Task: estimate the PBE+D3(BJ) result for NbHfSe₂Te₂ (P3m1, no. 156).
Answer: volume 25 Å³ per atom

Task: estimate the MACE-MPA-0 (machine-learned potential) result for InNi₆As (P4/mmm, no. 123) (under biaxial strain of +1.2% in the (100) plane).
Answer: volume 12 Å³ per atom